Relaxed structures from a DFT study of C on Si's site near the interface of SiO2 on the polar faces of 4H-SiC (model 3)

They can include metastable forms and reference structures, such as a clean host or a free molecule. Learned potentials proposed many of the starting structures, and made any amorphous part.

A periodic cell (C92H8O62Si118), relaxed in r2SCAN:
280
Lattice="11.0972 0 0 -0.4268 11.089 0 -0.2774 0.1456 26.3739" pbc="T T T"
C 8.014 0.745 0.646
C 4.118 4.447 0.567
C 3.267 7.438 0.559
C 5.482 9.599 0.641
C 0.022 0.027 0.712
C 5.025 1.495 0.684
C 1.948 2.158 0.729
C 10.123 2.988 0.709
C 7.135 3.719 0.684
C 1.149 5.195 0.723
C 6.307 6.672 0.738
C 9.295 5.946 0.778
C 0.328 8.15 0.767
C 8.5 8.936 0.8
C 2.401 10.384 0.8
Si 9.759 1.238 1.244
Si 3.711 2.72 1.219
Si 2.866 5.7 1.238
Si 6.734 1.99 1.304
Si 0.72 3.474 1.318
Si 8.849 4.22 1.309
Si 5.845 4.945 1.28
Si 8.023 7.173 1.338
Si 5.003 7.903 1.279
Si 2.027 8.631 1.34
Si 7.16 10.144 1.337
Si 4.178 10.856 1.254
Si -0.106 6.437 1.35
Si 10.22 9.423 1.379
Si 1.613 0.518 1.587
C 3.731 2.753 3.148
C 9.735 1.271 3.176
C 6.737 2.011 3.19
C 0.755 3.495 3.212
C 8.865 4.233 3.204
C 5.867 4.971 3.175
C 2.896 5.72 3.155
C -0.087 6.457 3.234
C 8.023 7.207 3.22
C 5.017 7.931 3.178
C 2.051 8.662 3.232
C 7.17 10.152 3.215
C 4.176 10.881 3.175
C 10.183 9.422 3.259
C 1.621 0.539 3.38
Si 6.311 0.292 3.833
Si 8.452 2.508 3.824
Si 5.449 3.251 3.806
Si 2.47 3.998 3.812
Si 10.577 4.737 3.847
Si 7.587 5.471 3.826
Si 4.596 6.21 3.815
Si 1.625 6.943 3.849
Si 6.733 8.428 3.834
Si 3.754 9.166 3.84
Si 3.353 1.045 3.864
Si 0.321 1.792 3.885
Si 9.737 7.696 3.863
Si 0.778 9.885 3.921
Si 8.887 10.652 3.851
C 6.327 0.315 5.73
C 8.463 2.533 5.725
C 5.469 3.276 5.709
C 2.487 4.021 5.719
C 10.597 4.761 5.743
C 7.603 5.495 5.724
C 4.614 6.236 5.715
C 1.638 6.973 5.745
C 6.747 8.449 5.731
C 3.766 9.194 5.739
C 8.893 10.67 5.749
C 3.353 1.065 5.755
C 0.345 1.809 5.768
C 9.745 7.717 5.755
C 0.786 9.922 5.797
Si 6.754 2.047 6.345
Si 5.895 5.007 6.343
Si 1.637 0.578 6.39
Si 9.74 1.31 6.376
Si 3.769 2.798 6.358
Si 0.783 3.539 6.374
Si 8.891 4.267 6.353
Si 2.915 5.746 6.362
Si -0.068 6.491 6.376
Si 8.036 7.225 6.36
Si 5.042 7.96 6.36
Si 2.069 8.696 6.395
Si 10.17 9.442 6.399
Si 7.184 10.174 6.364
Si 4.199 10.918 6.372
C 6.766 2.068 8.233
C 3.776 2.821 8.243
C 8.911 4.294 8.239
C 5.907 5.032 8.231
C 8.055 7.249 8.247
C 1.644 0.603 8.286
C 9.757 1.329 8.256
C 0.798 3.562 8.265
C 2.923 5.774 8.253
C -0.051 6.525 8.268
C 5.053 7.98 8.25
C 2.076 8.726 8.286
C 10.185 9.47 8.292
C 7.199 10.19 8.256
C 4.205 10.939 8.255
Si 7.2 3.807 8.85
Si -0.066 0.112 8.927
Si 8.055 0.835 8.871
Si 5.052 1.587 8.867
Si 2.081 2.338 8.908
Si 10.188 3.056 8.882
Si 4.198 4.548 8.88
Si 1.223 5.293 8.903
Si 9.343 6.028 8.88
Si 6.351 6.762 8.867
Si 3.35 7.494 8.911
Si 0.373 8.251 8.935
Si 8.488 8.967 8.917
Si 5.489 9.707 8.882
Si 2.501 10.459 8.909
C 7.217 3.834 10.726
C 6.372 6.787 10.747
C -0.06 0.144 10.842
C 8.064 0.845 10.752
C 5.058 1.608 10.75
C 2.098 2.373 10.812
C 10.202 3.069 10.77
C 4.202 4.581 10.773
C 1.228 5.324 10.802
C 9.374 6.053 10.767
C 3.353 7.518 10.819
C 8.513 8.979 10.834
C 5.501 9.719 10.77
C 2.509 10.494 10.805
C 0.393 8.291 10.855
Si 6.781 2.097 11.302
Si 8.943 4.327 11.347
Si 5.924 5.072 11.334
Si 1.657 0.654 11.435
Si 3.823 2.87 11.434
Si 0.798 3.604 11.416
Si 8.083 7.233 11.431
Si 5.078 7.989 11.395
Si 7.214 10.212 11.396
Si 4.234 10.966 11.39
Si 9.732 1.373 11.455
Si 2.921 5.801 11.467
Si -0.029 6.564 11.458
Si 2.109 8.788 11.48
Si 10.212 9.518 11.516
C 6.79 2.092 13.119
C 8.99 4.358 13.187
C 5.909 5.1 13.167
C 1.67 0.722 13.32
C 0.79 3.643 13.298
C 8.1 7.203 13.346
C 5.093 7.966 13.272
C 7.213 10.2 13.274
C 4.266 10.979 13.278
C 9.697 1.405 13.408
C 3.871 2.906 13.37
C 2.909 5.815 13.422
C 0.001 6.609 13.371
C 2.157 8.848 13.406
C 10.237 9.567 13.485
Si 6.399 0.424 13.797
Si 3.442 1.166 13.846
Si 6.812 8.432 13.832
Si 0.321 1.943 13.902
Si 8.352 2.754 13.901
Si 5.71 3.399 13.896
Si 10.615 4.896 13.928
Si 7.602 5.372 13.909
Si 4.658 6.239 13.919
Si 2.495 4.05 13.988
Si 1.691 7.153 14.044
Si 9.779 7.792 14.01
Si 3.932 9.251 13.97
Si 8.858 10.752 14.014
Si 0.901 10.127 14.063
C 7.214 3.829 15.142
O 6.539 0.613 15.418
O 3.556 1.12 15.463
O 0.223 2.155 15.525
H 9.745 7.755 15.49
O 6.799 8.255 15.451
O 2.303 3.808 15.628
O 10.447 5.052 15.582
O 4.67 6.002 15.56
O 4.325 9.156 15.605
O 1.72 7.501 15.665
O 1.175 10.447 15.697
O 8.55 10.735 15.65
H 7.212 3.813 16.229
Si 2.592 0.396 16.519
Si 1.262 2.901 16.531
Si 5.659 8.732 16.492
Si 7.195 11.123 16.476
Si -0.32 5.234 17.165
Si 4.506 6.183 17.166
O 1.89 1.635 17.323
Si 1.749 7.472 17.305
O 6.4 9.942 17.268
O 5.388 7.511 17.517
O 7.987 1.156 17.559
O 0.532 3.904 17.564
O 0.442 6.585 17.621
O 3.136 10.77 17.578
O 3.023 6.548 17.676
O 4.928 4.83 17.946
O 9.456 5.369 18.099
O 1.741 8.816 18.277
O 6.578 2.996 18.781
Si 2.714 10.035 18.944
Si 7.392 1.617 18.972
Si 5.247 3.826 19.182
O 4.071 2.741 19.506
O 3.931 9.2 19.593
O 6.439 0.481 19.651
Si 9.439 5.766 19.671
O 8.664 1.845 19.949
O 2.832 0.28 19.952
O 7.88 5.967 20.023
O 10.15 7.209 20.079
O 10.221 4.566 20.435
O 5.583 4.748 20.487
Si 3.506 1.667 20.622
O 5.684 7.391 20.626
C 0.033 7.787 20.784
O 0.192 8.973 20.825
Si 6.511 6.022 20.879
Si 4.603 8.559 20.919
Si 6.077 0.281 21.231
O 0.81 6.9 21.432
O 4.738 1.127 21.535
Si 8.753 1.585 21.534
O 5.396 9.807 21.622
O 2.654 2.626 21.664
O 3.376 7.912 21.767
O 9.917 0.538 21.937
O 7.329 0.951 22.03
Si 10.228 4.163 22.003
O 2.648 5.38 22.101
O 9.148 2.979 22.251
Si 2.216 6.937 22.324
O 6.964 5.94 22.436
O 0.578 3.809 22.613
Si 2.208 3.885 22.611
O 9.626 5.458 22.749
O 8.764 9.504 23.248
Si 8.22 5.803 23.437
Si 9.456 10.961 23.403
O 1.922 7.409 23.881
O 2.807 3.893 24.146
O -0.163 11.042 24.059
O 8.55 7.155 24.223
O 8.953 0.705 24.427
Si 8.025 8.639 24.394
O 6.416 8.561 24.49
O 5.354 4.151 24.587
O 7.921 4.741 24.589
O 3.925 8.986 24.612
O 5.883 11.032 24.646
O 7.069 2.337 24.655
O 3.998 6.284 24.686
Si 3.124 7.619 25.019
Si 3.919 4.698 25.053
Si 7.534 0.904 25.166
Si 6.788 3.796 25.217
Si 5.329 9.595 25.157
Si 0.799 0.378 25.521
O 1.341 1.95 25.681
O 1.728 10.534 25.746
O 8.541 9.312 25.764
H 4.762 1.631 25.958
H 9.878 3.173 25.985
H 0.812 5.341 25.998
H 6.053 6.818 26.016
H 0.048 8.307 26.043
H 9.05 6.111 26.064

A periodic cell (C92H8O62Si118, charge +3, net moment 1 μB), relaxed in r2SCAN:
280
Lattice="11.0972 0 0 -0.4268 11.089 0 -0.2774 0.1456 26.3739" pbc="T T T"
C 3.259 7.502 0.53
C 8.027 0.782 0.648
C 4.131 4.506 0.563
C 5.5 9.643 0.637
C 0.029 0.046 0.729
C 5.032 1.531 0.668
C 1.97 2.158 0.703
C 10.13 3.003 0.71
C 7.144 3.762 0.658
C 1.155 5.209 0.716
C 6.307 6.708 0.729
C 9.295 5.963 0.78
C 0.324 8.171 0.764
C 8.5 8.978 0.797
C 2.419 10.433 0.799
Si 3.728 2.767 1.208
Si 2.865 5.746 1.23
Si 9.751 1.26 1.263
Si 6.741 2.03 1.288
Si 0.707 3.501 1.33
Si 8.845 4.242 1.313
Si 5.855 4.983 1.281
Si 8.02 7.202 1.325
Si 5.004 7.944 1.264
Si 7.163 10.183 1.347
Si 4.2 10.892 1.263
Si -0.114 6.452 1.354
Si 2.011 8.652 1.353
Si 10.21 9.437 1.394
Si 1.588 0.537 1.619
C 3.72 2.764 3.136
C 2.884 5.735 3.147
C 9.726 1.272 3.185
C 6.726 2.021 3.179
C 0.749 3.493 3.209
C 8.856 4.234 3.204
C 5.858 4.98 3.172
C -0.097 6.458 3.234
C 8.012 7.214 3.211
C 5.003 7.941 3.167
C 2.037 8.672 3.233
C 7.159 10.161 3.22
C 4.168 10.89 3.176
C 10.172 9.423 3.267
C 1.61 0.542 3.397
Si 6.298 0.3 3.834
Si 8.433 2.509 3.827
Si 5.437 3.258 3.802
Si 2.461 4.006 3.811
Si 7.572 5.475 3.825
Si 4.582 6.217 3.811
Si 6.716 8.431 3.831
Si 3.743 9.171 3.842
Si 3.345 1.051 3.868
Si 0.301 1.793 3.901
Si 10.56 4.738 3.852
Si 1.609 6.944 3.854
Si 9.718 7.694 3.868
Si 0.759 9.883 3.938
Si 8.869 10.65 3.861
C 6.3 0.294 5.728
C 8.436 2.511 5.725
C 5.441 3.256 5.704
C 2.463 4.002 5.717
C 10.574 4.739 5.743
C 7.577 5.474 5.722
C 4.586 6.217 5.712
C 1.613 6.952 5.747
C 6.719 8.426 5.728
C 3.739 9.173 5.739
C 3.329 1.047 5.756
C 0.32 1.788 5.777
C 9.719 7.693 5.758
C 0.76 9.9 5.808
C 8.867 10.646 5.753
Si 6.723 2.02 6.343
Si 5.865 4.982 6.341
Si 1.613 0.552 6.4
Si 9.712 1.283 6.379
Si 3.743 2.773 6.361
Si 0.761 3.514 6.38
Si 8.864 4.242 6.351
Si 2.891 5.72 6.367
Si -0.092 6.465 6.383
Si 8.007 7.199 6.362
Si 5.014 7.934 6.363
Si 2.045 8.668 6.404
Si 10.143 9.413 6.408
Si 7.155 10.146 6.363
Si 4.172 10.893 6.374
C 6.719 2.022 8.227
C 3.733 2.776 8.246
C 8.871 4.251 8.235
C 5.859 4.988 8.231
C 8.012 7.204 8.248
C 1.606 0.555 8.294
C 9.716 1.282 8.254
C 0.762 3.516 8.27
C 2.882 5.726 8.262
C -0.089 6.477 8.275
C 5.008 7.934 8.254
C 2.036 8.675 8.294
C 10.144 9.42 8.299
C 7.155 10.142 8.252
C 4.161 10.893 8.258
Si 7.156 3.754 8.838
Si 10.991 0.057 8.932
Si 8.009 0.782 8.864
Si 5.004 1.535 8.872
Si 2.043 2.282 8.922
Si 10.149 3.004 8.878
Si 4.153 4.489 8.894
Si 1.184 5.24 8.918
Si 9.303 5.981 8.884
Si 6.309 6.711 8.872
Si 3.309 7.437 8.927
Si 0.333 8.195 8.95
Si 8.443 8.915 8.922
Si 5.446 9.656 8.885
Si 2.461 10.399 8.92
C 8 0.776 10.735
C 7.156 3.764 10.703
C 10.98 0.069 10.841
C 4.99 1.54 10.757
C 2.043 2.292 10.829
C 10.147 2.999 10.757
C 4.139 4.496 10.793
C 1.173 5.248 10.82
C 9.317 5.991 10.772
C 6.313 6.72 10.751
C 3.296 7.437 10.839
C 8.451 8.91 10.834
C 5.44 9.654 10.77
C 2.454 10.408 10.816
C 0.335 8.214 10.872
Si 6.715 2.033 11.292
Si 8.872 4.257 11.321
Si 5.865 4.997 11.328
Si 1.602 0.565 11.446
Si 9.661 1.302 11.437
Si 0.737 3.523 11.426
Si 8.016 7.168 11.448
Si 5.018 7.928 11.405
Si 7.147 10.148 11.398
Si 4.168 10.899 11.402
Si 3.755 2.785 11.483
Si 2.862 5.714 11.498
Si -0.09 6.488 11.483
Si 2.046 8.702 11.51
Si 10.14 9.444 11.523
C 6.716 2.012 13.1
C 8.905 4.266 13.142
C 5.848 5.001 13.148
C 1.605 0.592 13.323
C 0.714 3.525 13.307
C 5.027 7.894 13.277
C 7.14 10.123 13.271
C 4.196 10.894 13.283
C 9.615 1.312 13.359
C -0.064 6.498 13.412
C 8.025 7.119 13.372
C 3.792 2.784 13.466
C 2.855 5.693 13.472
C 2.081 8.73 13.453
C 10.147 9.467 13.477
Si 6.326 0.351 13.792
Si 3.356 1.023 13.933
Si 0.243 1.8 13.853
Si 8.279 2.669 13.876
Si 5.645 3.311 13.912
Si 10.514 4.764 13.898
Si 7.532 5.279 13.902
Si 4.623 6.162 13.891
Si 6.739 8.369 13.86
Si 9.704 7.697 14.034
Si 3.86 9.179 13.985
Si 8.777 10.676 14.012
Si 2.391 3.922 14.069
Si 1.64 7.02 14.083
Si 0.79 10 14.067
C 7.163 3.743 15.127
O 6.467 0.594 15.404
O 0.125 1.848 15.467
O 10.214 4.803 15.532
O 4.794 5.991 15.512
H 9.688 7.668 15.518
O 6.716 8.277 15.485
O 3.406 0.798 15.552
O 4.24 9.166 15.614
O 8.471 10.705 15.644
O 2.067 3.638 15.707
O 0.961 10.229 15.712
O 1.73 7.254 15.759
H 7.17 3.731 16.212
Si 1.053 2.611 16.54
Si 5.573 8.793 16.512
Si 7.134 11.146 16.473
Si 2.367 0.119 16.593
Si 10.517 4.801 17.107
Si 4.72 6.124 17.108
Si 1.812 6.746 17.284
O 6.318 9.998 17.295
O 1.733 1.41 17.364
O 7.952 1.23 17.495
O 0.038 3.38 17.537
O 0.571 5.828 17.535
O 5.25 7.591 17.543
O 3.187 6.026 17.61
O 5.517 4.922 17.799
O 2.636 10.38 17.784
O 9.317 5.348 18.059
O 1.691 7.683 18.8
Si 7.628 1.709 18.984
O 7.07 3.226 18.986
Si 5.772 4.159 19.195
Si 2.796 10.552 19.382
Si 9.627 5.997 19.513
O -0.397 7.315 19.488
O 4.505 3.269 19.635
O 6.551 0.728 19.715
O 4.064 9.596 19.7
O 9.004 1.687 19.841
C 0.85 7.481 19.761
O 3.298 0.986 19.914
O 8.285 6.633 20.081
O 1.466 10.043 20.218
O 6.039 5.259 20.345
O 10.424 4.909 20.394
O 6.02 7.902 20.568
Si 3.932 2.235 20.738
Si 6.851 6.551 20.84
O 1.204 7.503 20.997
Si 4.841 8.934 20.952
Si 6.281 0.611 21.325
Si 9.049 1.656 21.448
O 5.082 1.626 21.701
O 2.906 3.023 21.696
O 3.729 8.102 21.791
O 5.495 10.18 21.762
Si 10.353 4.374 21.929
O 10.155 0.621 21.995
O 7.627 1.138 22.038
O 9.353 3.126 22.028
O 2.672 5.663 21.995
Si 2.449 7.243 22.183
O 7.161 6.353 22.415
O 0.689 4.016 22.541
Si 2.289 4.195 22.605
O 9.719 5.587 22.766
O 8.732 9.608 23.245
Si 9.504 11.021 23.43
Si 8.329 5.977 23.458
O 2.014 7.636 23.718
O -0.122 10.97 24.11
O 2.777 4.164 24.159
O 8.698 7.265 24.342
Si 8.056 8.719 24.414
O 9.053 0.818 24.459
O 7.894 4.851 24.503
O 6.448 8.585 24.506
O 7.12 2.41 24.649
O 5.354 4.224 24.575
O 3.956 9.121 24.61
O 5.98 11.083 24.631
O 4.038 6.421 24.684
Si 3.147 7.752 24.964
Si 3.956 4.839 25.065
Si 5.386 9.665 25.147
Si 7.602 0.978 25.16
Si 6.807 3.876 25.176
Si 0.791 0.376 25.547
O 1.392 1.949 25.7
O 8.527 9.44 25.778
O 1.774 10.603 25.784
H 4.769 1.655 25.943
H 9.88 3.178 25.986
H 0.811 5.343 25.991
H 6.056 6.851 26.007
H 0.031 8.324 26.04
H 9.053 6.121 26.067

A periodic cell (C92H8O62Si118, charge +4), relaxed in r2SCAN:
280
Lattice="11.0972 0 0 -0.4268 11.089 0 -0.2774 0.1456 26.3739" pbc="T T T"
C 3.261 7.505 0.522
C 8.027 0.781 0.642
C 4.13 4.507 0.56
C 5.501 9.645 0.632
C 0.028 0.041 0.724
C 5.034 1.533 0.661
C 1.979 2.139 0.684
C 10.133 2.999 0.705
C 7.144 3.762 0.651
C 1.159 5.204 0.709
C 6.306 6.707 0.723
C 9.296 5.96 0.773
C 0.323 8.168 0.755
C 8.499 8.974 0.781
C 2.426 10.443 0.781
Si 3.733 2.775 1.204
Si 2.866 5.75 1.227
Si 9.742 1.258 1.261
Si 6.743 2.033 1.28
Si 0.698 3.507 1.333
Si 8.839 4.244 1.308
Si 5.853 4.984 1.274
Si -0.119 6.45 1.35
Si 8.014 7.201 1.318
Si 5.001 7.946 1.257
Si 2.006 8.646 1.349
Si 7.159 10.185 1.341
Si 4.207 10.896 1.26
Si 10.202 9.434 1.39
Si 1.57 0.533 1.623
C 3.718 2.762 3.132
C 2.883 5.735 3.144
C 9.726 1.27 3.182
C 6.725 2.019 3.175
C 0.751 3.489 3.206
C 8.856 4.231 3.199
C 5.858 4.978 3.168
C -0.096 6.456 3.229
C 8.012 7.212 3.206
C 5.003 7.94 3.164
C 2.036 8.674 3.227
C 7.16 10.157 3.216
C 4.167 10.89 3.174
C 10.171 9.421 3.262
C 1.609 0.54 3.396
Si 6.298 0.298 3.83
Si 8.43 2.507 3.825
Si 5.437 3.257 3.799
Si 2.462 4.007 3.811
Si 7.569 5.474 3.823
Si 4.582 6.217 3.809
Si 6.714 8.429 3.828
Si 3.743 9.17 3.839
Si 3.345 1.051 3.866
Si 0.297 1.791 3.902
Si 10.556 4.738 3.851
Si 1.608 6.943 3.853
Si 9.715 7.692 3.866
Si 0.756 9.88 3.939
Si 8.866 10.648 3.86
C 6.298 0.291 5.725
C 8.434 2.509 5.723
C 5.439 3.254 5.702
C 2.461 4 5.716
C 10.573 4.737 5.741
C 7.575 5.472 5.72
C 4.585 6.214 5.71
C 1.611 6.951 5.746
C 6.718 8.423 5.726
C 3.737 9.171 5.737
C 3.327 1.045 5.754
C 0.318 1.786 5.777
C 9.717 7.691 5.756
C 0.759 9.898 5.808
C 8.866 10.643 5.752
Si 6.721 2.017 6.34
Si 8.863 4.239 6.35
Si 5.864 4.98 6.34
Si 1.612 0.55 6.4
Si 9.71 1.28 6.378
Si 3.742 2.771 6.361
Si 0.76 3.512 6.38
Si 2.89 5.718 6.367
Si -0.093 6.463 6.382
Si 8.005 7.196 6.36
Si 5.013 7.931 6.361
Si 2.044 8.666 6.404
Si 10.142 9.41 6.408
Si 7.153 10.143 6.362
Si 4.171 10.89 6.372
C 6.716 2.019 8.225
C 3.73 2.773 8.246
C 8.869 4.249 8.234
C 5.856 4.985 8.231
C 8.01 7.201 8.247
C 1.603 0.553 8.295
C 9.713 1.279 8.255
C 0.76 3.514 8.271
C 2.88 5.724 8.262
C -0.091 6.475 8.275
C 5.005 7.931 8.254
C 2.033 8.674 8.295
C 10.142 9.417 8.3
C 7.152 10.138 8.251
C 4.159 10.891 8.258
Si 7.155 3.751 8.837
Si 10.99 0.053 8.934
Si 8.007 0.778 8.863
Si 5.002 1.531 8.873
Si 2.042 2.279 8.924
Si 10.148 3.001 8.878
Si 4.151 4.485 8.896
Si 1.183 5.237 8.921
Si 9.302 5.978 8.886
Si 6.307 6.708 8.872
Si 3.306 7.433 8.93
Si 8.442 8.912 8.923
Si 5.443 9.652 8.886
Si 2.458 10.396 8.923
Si 0.332 8.192 8.952
C 7.994 0.773 10.735
C 7.151 3.763 10.701
C 10.976 0.068 10.841
C 4.984 1.539 10.758
C 2.038 2.292 10.831
C 10.142 2.997 10.758
C 4.132 4.495 10.795
C 1.168 5.248 10.823
C 9.314 5.991 10.774
C 6.309 6.719 10.752
C 3.289 7.436 10.841
C 8.447 8.908 10.835
C 5.433 9.652 10.771
C 2.448 10.407 10.819
C 0.331 8.214 10.874
Si 6.708 2.034 11.296
Si 8.864 4.259 11.326
Si 5.857 4.997 11.33
Si 9.651 1.303 11.443
Si 0.728 3.526 11.434
Si 5.009 7.928 11.412
Si 7.138 10.147 11.404
Si 4.16 10.901 11.412
Si 1.594 0.568 11.457
Si 3.748 2.786 11.495
Si 2.856 5.715 11.51
Si -0.095 6.49 11.495
Si 8.008 7.169 11.456
Si 2.039 8.704 11.522
Si 10.134 9.445 11.532
C 6.712 2.008 13.102
C 8.903 4.261 13.143
C 5.848 4.996 13.146
C 1.599 0.593 13.328
C 0.706 3.525 13.308
C 5.022 7.888 13.279
C 7.135 10.116 13.271
C 4.191 10.892 13.288
C 9.608 1.306 13.357
C -0.064 6.498 13.42
C 8.023 7.113 13.378
C 3.788 2.781 13.474
C 2.851 5.689 13.477
C 2.077 8.731 13.457
C 10.144 9.465 13.476
Si 6.318 0.349 13.806
Si 0.232 1.804 13.868
Si 8.265 2.674 13.892
Si 5.637 3.311 13.925
Si 10.504 4.768 13.919
Si 7.523 5.277 13.918
Si 4.62 6.158 13.905
Si 6.729 8.366 13.877
Si 3.345 1.02 13.96
Si 3.852 9.18 14.001
Si 8.768 10.672 14.024
Si 2.379 3.922 14.088
Si 1.641 7.025 14.11
Si 9.7 7.7 14.051
Si 0.783 10.005 14.089
C 7.152 3.745 15.135
O 6.476 0.594 15.408
O 0.091 1.864 15.473
O 10.179 4.808 15.538
O 4.824 5.974 15.51
H 9.68 7.676 15.531
O 6.702 8.268 15.494
O 3.394 0.786 15.567
O 4.239 9.169 15.616
O 8.466 10.686 15.645
O 2.045 3.634 15.708
O 0.947 10.239 15.719
O 1.755 7.263 15.767
H 7.157 3.733 16.221
Si 5.561 8.787 16.532
Si 7.136 11.138 16.489
Si 2.36 0.112 16.636
Si 1.023 2.615 16.558
Si 10.495 4.824 17.121
Si 4.727 6.098 17.115
Si 1.831 6.736 17.301
O 6.316 9.99 17.3
O 1.71 1.418 17.364
O 7.973 1.227 17.486
O 0.004 3.394 17.539
O 0.569 5.838 17.498
O 5.224 7.58 17.543
O 3.189 5.959 17.567
O 5.544 4.913 17.801
O 2.612 10.377 17.815
O 9.315 5.411 18.067
O 1.758 7.631 18.796
Si 7.651 1.704 18.981
O 7.089 3.217 18.968
Si 5.798 4.153 19.206
Si 9.653 6.086 19.512
O -0.36 7.39 19.456
Si 2.677 10.511 19.456
O 6.588 0.713 19.708
O 4.528 3.281 19.656
O 4.049 9.637 19.723
O 9.033 1.689 19.824
C 0.892 7.516 19.753
O 3.297 0.988 19.898
O 8.313 6.72 20.087
O 1.412 9.914 20.202
O 6.108 5.264 20.334
O 10.435 4.983 20.389
O 6.002 7.909 20.539
Si 3.937 2.209 20.725
Si 6.87 6.589 20.822
Si 4.835 8.956 20.941
O 1.228 7.434 20.991
Si 6.302 0.604 21.314
Si 9.069 1.673 21.43
O 5.101 1.612 21.688
O 2.934 3.011 21.712
O 3.752 8.115 21.817
O 5.538 10.172 21.77
Si 10.37 4.404 21.905
O 10.175 0.644 21.996
O 7.649 1.151 22.029
O 9.376 3.149 21.994
O 2.742 5.66 22.007
Si 2.472 7.239 22.159
O 7.175 6.396 22.405
O 0.709 4.047 22.51
Si 2.313 4.196 22.586
O 9.728 5.585 22.784
O 8.727 9.613 23.235
Si 8.333 5.995 23.444
Si 9.509 11.021 23.406
O 2.026 7.614 23.711
O -0.12 10.947 24.106
O 2.758 4.171 24.165
O 8.707 7.271 24.352
Si 8.059 8.72 24.4
O 9.074 0.804 24.47
O 7.868 4.886 24.503
O 6.452 8.59 24.515
O 7.157 2.421 24.646
O 5.339 4.187 24.578
O 3.952 9.129 24.617
O 5.981 11.094 24.633
O 4.067 6.42 24.701
Si 3.155 7.744 24.935
Si 3.95 4.833 25.048
Si 7.616 0.98 25.143
Si 5.386 9.671 25.132
Si 6.806 3.881 25.157
Si 0.777 0.366 25.533
O 1.407 1.938 25.706
O 8.532 9.44 25.775
O 1.789 10.633 25.786
H 4.77 1.658 25.935
H 9.882 3.175 25.98
H 0.815 5.336 25.984
H 6.054 6.852 26.001
H 0.027 8.32 26.03
H 9.049 6.123 26.058
